Computed values

formula, space group, system, method, remark, result
tetragonal MoW₈, I4/mmm, "point defect V_{W}× (next to 2 Mo and 6 W), supercell of 27 atoms", HSEsol, -, density of states within about 0.4 eV of the Fermi level 0.427 states/eV per atom
D019 GeMn₃, -, "point defect Mg_{Ge}, 1 of 6 replaced", HSE06, -, density of states within about 0.4 eV of the Fermi level 0.508 states/eV per atom; spin polarisation near the Fermi level -53.22 %; net spin moment of the cell 69.32 μB; largest spin moment on one atom 3.943 μB
ScTi3, P63/mmc, "neutral Sc vacancy, 24-atom cell", HSE06, -, density of states within about 0.4 eV of the Fermi level 0.816 states/eV per atom
Cu3Au-type Pt₃Sn, -, "point defect Sc_{Sn}, 1 of 8 replaced", OFR2, -, density of states within about 0.4 eV of the Fermi level 0.378 states/eV per atom
trigonal NbS₈Sn₃, P3m1, "point defect Br_{S} (site 3 of 8), 1 of 24 replaced", BEEF-vdW, -, density of states within about 0.4 eV of the Fermi level 0.323 states/eV per atom
hexagonal AlB₈Ta₃, P6/mmm, -, HSE06, "doubtful: the average over energy may be far from the value at the Fermi level itself, and can even change the other way", density of states within about 0.4 eV of the Fermi level 0.203 states/eV per atom
Hf2TaSe6, -, "neutral Ta-on-Hf antisite in a sheet, 36-atom cell", HSE06, -, density of states within about 0.4 eV of the Fermi level 0.260 states/eV per atom
tetragonal AlBaCuSi₂, I-4m2, "point defect Sn_{Si}, 1 of 10 replaced", OFR2, -, density of states within about 0.4 eV of the Fermi level 0.261 states/eV per atom
WTi2C2Si, P63/mmc, "Ga substituting for Si, 1 in 8", r2SCAN, -, density of states within about 0.4 eV of the Fermi level 0.433 states/eV per atom
tetragonal B₂CoMg₂Rh₅, P4/mbm, "point defect Zn_{Mg}, 1 of 8 replaced", HSE06, -, density of states within about 0.4 eV of the Fermi level 0.231 states/eV per atom; spin polarisation near the Fermi level 9.07 %; net spin moment of the cell 11.22 μB; largest spin moment on one atom 2.492 μB
rhombohedral C₅Hf₂NbTi₂, R-3m, -, r2SCAN, -, density of states within about 0.4 eV of the Fermi level 0.206 states/eV per atom
orthorhombic Ge₄Mo₂Si₂W, Fmm2, "point defect C_{Ge} (next to 4 Ge, 2 Mo, 1 Si and 3 W), 25% C substitution", PBEsol, -, density of states within about 0.4 eV of the Fermi level 0.377 states/eV per atom
tetragonal GePd₅Sn, P4/mmm, "point defect V_{Sn}×, supercell of 28 atoms", PBEsol, -, density of states within about 0.4 eV of the Fermi level 0.450 states/eV per atom
rhombohedral Au₂BaSn, R-3m, "point defect Cd_{Au}, 1 of 16 replaced", MS-PBEl, -, density of states within about 0.4 eV of the Fermi level 0.434 states/eV per atom
tetragonal La₂MgNi₄Sb₃, P-4m2, -, TM, -, density of states within about 0.4 eV of the Fermi level 0.587 states/eV per atom
Zr4C2O, P-1, -, r2SCAN+SOC, -, density of states within about 0.4 eV of the Fermi level 0.321 states/eV per atom
PdIr2Si2, C2/m, -, HSE06, -, density of states within about 0.4 eV of the Fermi level 0.357 states/eV per atom
hexagonal Cu₃Ge₂La, P6₃/mmc, "point defect Ga_{Ge}, 1 of 12 replaced", PBEsol, -, density of states within about 0.4 eV of the Fermi level 0.405 states/eV per atom
tetragonal AuCu₃Li₁₆, I4/m, -, PBEsol, -, density of states within about 0.4 eV of the Fermi level 0.377 states/eV per atom; energy of mixing from AuLi4 and CuLi4 in the I4/m structure 0.299 meV/atom
auricupride (AuCu₃), -, -, LDA (VWN), -, density of states within about 0.4 eV of the Fermi level 0.293 states/eV per atom
trigonal Hf₂Se₃Te, P3m1, "point defect Te_{Se}× (site 6 of 6), supercell of 36 atoms", rMS-RPBEl, -, density of states within about 0.4 eV of the Fermi level 0.196 states/eV per atom
Ta3WMo8, P1, "Ti substituting for Mo (site 1 of 8), 1 in 16", HSE06, -, density of states within about 0.4 eV of the Fermi level 0.410 states/eV per atom
HfTaFe4, F-43m, "neutral Ta vacancy, 24-atom cell", rSCAN, -, density of states within about 0.4 eV of the Fermi level 0.631 states/eV per atom; spin polarisation near the Fermi level -5.99 %; largest spin moment on one atom 2.404 μB
orthorhombic HfN₄Sc₃, Cmmm, -, HSE06, -, density of states within about 0.4 eV of the Fermi level 0.131 states/eV per atom
tetragonal Ag₄Al₃Sr₂Zn, P-4m2, "point defect Ge_{Al} (4-fold site), 1 of 12 replaced", PBEsol, -, density of states within about 0.4 eV of the Fermi level 0.514 states/eV per atom
orthorhombic MoNbTaW, Cmm2, -, PBEsol, doubtful, density of states within about 0.4 eV of the Fermi level 0.685 states/eV per atom
tetragonal AlFe₂, I4₁/amd, -, LDA, -, density of states within about 0.4 eV of the Fermi level 0.918 states/eV per atom; spin polarisation near the Fermi level -47.55 %; largest spin moment on one atom 2.180 μB
Mg3Ag4Al, I4/mmm, "Au substituting for Mg (14-fold site), 6.67% Au", SOGGA, -, density of states within about 0.4 eV of the Fermi level 0.250 states/eV per atom
AlCTi₂ MAX phase, -, "point defect W_{Al}, 1 of 8 replaced", optB86b-vdW, -, density of states within about 0.4 eV of the Fermi level 0.576 states/eV per atom
tetragonal Al₃NbPd₂, P4/mmm, "vanadium replacing Nb, 1 of 4 replaced", HSE06, -, density of states within about 0.4 eV of the Fermi level 0.282 states/eV per atom
tetragonal Te₂Ti₃, I4/mmm, "point defect Te_{Ti}× (9-fold site), supercell of 45 atoms", mBEEF, -, density of states within about 0.4 eV of the Fermi level 0.721 states/eV per atom
tetragonal CoGe₂Si₂W, P4/mmm, "point defect Ga_{Si}, 12.5% Ga substitution", r2SCAN, -, density of states within about 0.4 eV of the Fermi level 0.265 states/eV per atom